Computed values

## tetragonal Ta₅W₄Al (P4/mmm)
DFT (LDA) results
formation energy: -0.13 eV/atom

## monoclinic Mg₃Nb₂O₈ (C2/m), uniaxial [100] strain of -2%
DFT-PBEsol results
median energy of the optical transitions: 8.107 eV
energy relative to the unstrained cell: 2.204 meV/atom
uniaxial stress, positive in tension: -2.754 GPa

## NaBaHgBi (F-43m)
vdW-DF-C09 results
computed smallest direct gap: 0.668 eV

## MgZnSeTe (Cc)
PET-OMAD-S (machine-learned potential) results
volume: 27.2 Å³/atom

## rhombohedral carbon disulfide (R3̄m)
rVV10 results
volume: 25.1 Å³/atom

## Sr2CoO2Cl2 (I4/mmm)
rev-vdW-DF2 results
formation energy: -2.29 eV/atom

## hexagonal ScRhGe (P6̄2m), uniaxial [112̄0] strain of -1.6%
r2SCAN+rVV10 results
volume: 16.2 Å³/atom

## tetragonal Ti₃MoC₄ (I4/mmm)
DFT-PBEsol results
elastic constant C33: 635.9 GPa
elastic constant C44: 192.9 GPa
Poisson's ratio (Hill average): 0.204
longitudinal speed of sound in a polycrystal: 9.874 km/s
transverse speed of sound in a polycrystal: 6.019 km/s
elastic Debye temperature: 922.2 K

## monoclinic Pt₂Hg₃Se₂Te₃ (C2/m)
DFT-PBEsol results
formation energy: -0.17 eV/atom

## tetragonal CoNiIn₁₂ (I4/mmm), under biaxial strain of +1.5% in the (110) plane
DFT-PBEsol results
volume: 22.9 Å³/atom

## cubic BaCrSe₃ (Pm3̄m)
PET-OMat-S (machine-learned potential) results
remark: not the ground state
shear modulus (Hill average): 9.72 GPa
Young's modulus (Hill average): 27.33 GPa
elastic constant C11: 61.93 GPa
elastic constant C12: 41.82 GPa
elastic constant C44: 9.50 GPa
Poisson's ratio (Hill average): 0.406

## rhombohedral CoIrGeSi₃ (R3m)
DFT-PBEsol results
elastic constant C33: 203.3 GPa
elastic constant C44: 69.73 GPa
Poisson's ratio (Hill average): 0.374
longitudinal speed of sound in a polycrystal: 5.415 km/s
transverse speed of sound in a polycrystal: 2.426 km/s
elastic Debye temperature: 335.4 K